PBEsol ΔSCF on r²SCAN geometries gives a nearest-neighbor C_O–Ge_Ga pair in monoclinic gallium sesquioxide (charge -1, on the O site with 4 Ga at 1.87 to 2.07 Å and the Ga site with 4 O at 1.84 to 1.87 Å, atom: Ga with 1 C at 1.95 Å and 5 O at 1.96 to 2.23 Å, 1.9 Å from the defect) (remark: such values missed their lab check, which had only other elements) a Ga 2p BE shift referenced to the same crystallographic site in the pristine host of -1.04 eV and a Ga 2p core-level shift with respect to the site-averaged pristine bulk value of -1.11 eV. PBEsol ΔSCF on r²SCAN geometries predicts that a nearest-neighbor N_O–Sn_Ga pair in InGaZnO4 (indium gallium zinc oxide) [P2/m] (Ga and Zn ordered in rows, charge 0, on the O site with 2 Ga at 1.88 to 2.15 Å and 2 Zn at 1.97 Å, atom: Ga with 1 N at 1.88 Å and 3 O at 1.90 to 1.91 Å, 1.9 Å from the defect) (remark: such values missed their lab check, which had only other elements) has a binding-energy shift of the Ga 2p photoemission peak from its position in the defect-free material of -0.25 eV.